Calculated properties

| Compound | Symmetry | System | Method | Median MFP of heat-carrying phonons [nm] | Median speed of heat-carrying phonons [km/s] | κ-weighted median phonon relaxation time [ps] |
|---|---|---|---|---|---|---|
| sudovikovite (PtSe2) | - | evaluated at temperature T = 300 K | r2SCAN+rVV10 | 87 | 2.4 | 27 |
| BiMg2FeO6 | R3 | at 300 K | r2SCAN+U | 94 | 3.5 | 21 |
| CdCl2 | R-3m | evaluated at temperature T = 300 K | r2SCAN+rVV10 | 18 | 2.0 | 8.2 |
| CaMgP2O7 | P-1 | evaluated at temperature T = 300 K | DFT-r2SCAN | 4.9 | 3.0 | 1.7 |